When Li2BiAsF12 in P-1 is calculated with DFT (PBE), the mean electron mass is 2.02 electron masses.

When a nanosheet of ordered GaSe₀.₅S₀.₅ is calculated with r2SCAN meta-GGA, the mean electron mass is 0.48 electron masses.